DFT results

With DD-r²SCANH, we obtain for InAl3N4 (R3m) (+3.6% biaxial strain in the (0001) plane, other dimensions held) a computed direct band gap of 2.920 eV.

Calculations on InGaB2As3Sb (Cm) with HSEsol (remark: doubtful) yield a computed direct band gap of 0.336 eV.

With GFN1-xTB (tight binding), we obtain for 3R-MoS2 (R3m, No. 160) (+3% uniaxial strain along [11-20], other dimensions held) (remark: doubtful: it relaxed to a cell whose proportions differ from the given one's by over 8%) a computed direct band gap of 1.211 eV.

Calculations on tetragonal Ga2AlP3 (I-4m2, No. 119) with HSE06 yield a computed direct band gap of 2.534 eV.

With HSE06, we obtain for orthorhombic Mg4SnTe5 (Immm, No. 71) a computed direct band gap of 1.390 eV.

With GW (G0W0@r²SCAN), we obtain for tetragonal GaAl2As3 (I-4m2, No. 119) (at 1 GPa) a computed direct band gap of 2.300 eV.

With HSE06, we obtain for orthorhombic Sr2HfS4 (Pbam, No. 55) (-0.5% uniaxial strain along [010]) a computed direct band gap of 2.407 eV.

With HSE06, we obtain for rhombohedral BaCaS2 (R-3m, No. 166) a computed direct band gap of 3.554 eV.